First-principles data

We ran HSE06 on r²SCAN geometries on a Ga atom (bonded to 4 O at 1.84 to 1.88 Å) in amorphous Ga-Zn-O with Ga:Zn = 2:1 (defect-free, quenched sample 1) (remark: such values missed their lab check; a learned potential made the glass) and found that its ⁷¹Ga quadrupolar coupling constant C_Q is -6.1 MHz.
We ran HSE06 on r²SCAN geometries on a Ga atom (with a share of the trapped electrons; neighbours O at 1.88, 1.90 and 1.98 Å; nearest metal Zn at 2.33 Å; 4.4 Å from the defect) at interstitial H (charge -1; as a hydroxyl; nearest metals Zn at 2.3 Å, Ga at 2.3 Å, Ga at 2.5 Å, Ga at 3.2 Å and Zn at 3.3 Å) in amorphous Ga-Zn-O with Ga:Zn = 1:1 (remark: such values missed their lab check; a learned potential made the glass; it may ionize in a larger cell; metals trap two of the electrons, and in HSE06 such forms are almost never as stable as charge +1; includes a lasting rearrangement of the glass) and found that its ⁷¹Ga quadrupolar coupling constant C_Q is -22.8 MHz and its EFG asymmetry parameter η is 0.18.
We ran HSE06 on r²SCAN geometries on a Ga atom (bonded to 5 O; 3.20 Å from the defect) at interstitial H (charge -1; as a hydroxyl; nearest metals Ga at 2.3 Å, Ga at 2.4 Å, In at 2.6 Å, Ga at 2.8 Å and Ga at 3.0 Å) in amorphous In-Ga-O with In:Ga = 1:5 (remark: such values missed their lab check; a learned potential made the glass; metals trap two of the electrons, and in HSE06 such forms are almost never as stable as charge +1) and found that its ⁷¹Ga quadrupolar coupling constant C_Q is -16.7 MHz.
When a Ga atom (bonded to 4 O; 3.98 Å from the defect) at an O vacancy holding one H (charge +1; as H on metal; the missing O was bonded to 1 Ga and 3 Zn; nearest metals Ga at 1.7 Å, Zn at 2.1 Å, Zn at 2.1 Å, Zn at 2.3 Å and Ga at 3.0 Å) in amorphous indium gallium zinc oxide with an atomic ratio of In:Ga:Zn = 1:3:2 is calculated with LAK on r²SCAN geometries (remark: such values missed their lab check; a learned potential made the glass), the ⁷¹Ga quadrupolar coupling constant C_Q is 6.6 MHz.